Simulation summary

Crystal, Case, Theory, Remark, net growth per cycle (GPC) of Pt at 400 °C [atoms/nm²], net growth per cycle (GPC) of Si at 400 °C [atoms/nm²]
"thermal PtSi ALD on PtSi(011) (Si termination, b < a < c) with Pt(CH2CHCH2)2 as the precursor and SiCl4 followed by H2 as co-reactants", "doses: 10 Pa for 2 s then 100 Pa for 10 s then 100 Pa for 10 s, with 5 s purges", a mean-field microkinetic model on RPBE//rev-vdW-DF2 (worse than guessing on published processes), "this model missed its lab check; growth from the precursor alone may be false; the model has no sink for the precursor's carbon, so any that stays limits growth; saturation is unsure, as dense layers rebuild the surface; self-limited growth, off the film's composition", 2.9, 0.00